{"compound": "monoclinic Gd2Mo3O12(11-1)", "system": "atoms: as cut, against: GaAs", "method": "r²SCAN", "semilocal ionisation energy [eV]": 9.79, "semilocal electron affinity [eV]": 6.17, "barrier for electrons from GaAs without a hybrid [eV]": -2.01, "barrier for holes from GaAs without a hybrid [eV]": 4.68, "limiting barrier from GaAs without a hybrid [eV]": -2.01}
{"compound": "Nb2O8TiZn(010)", "space_group": "C2/c, #15", "system": "against: Si", "method": "r²SCAN+rVV10", "semilocal ionisation energy [eV]": 7.46, "semilocal electron affinity [eV]": 4.17}
{"compound": "KSbO3", "space_group": "R-3", "system": "(0001) surface", "method": "r²SCAN", "semilocal ionisation energy [eV]": 4.16, "semilocal electron affinity [eV]": 0.57}
{"compound": "Ba3O7Sr4(107)", "space_group": "Immm, #71", "system": "atoms: as cut", "method": "r²SCAN+rVV10", "semilocal ionisation energy [eV]": 3.87, "semilocal electron affinity [eV]": 1.06}